| crystal | space group | case | functional | remark | result |
|---|---|---|---|---|---|
| ordered InAs₀.₂₅P₀.₇₅ | P4̄3m | vacancy on the In sublattice | HSE06 | - | transition level (+3/+1) above Ev 0.31 eV; transition level (+3/+1) below Ec 0.84 eV |
| wurtzite GaN | P63mc | Cd on Ga's site next to a vacancy of Ga | HSE06 | Cd_Ga–v_Ga(+1) can rearrange into a lower defect; the host may rearrange around Cd_Ga–v_Ga(+1); Cd_Ga–v_Ga(0) can rearrange into a lower defect; the host may rearrange around Cd_Ga–v_Ga(0); Cd_Ga–v_Ga can rearrange into a lower defect | donor level (+1/0) above Ev 1.05 eV; donor level (+1/0) below Ec 2.15 eV |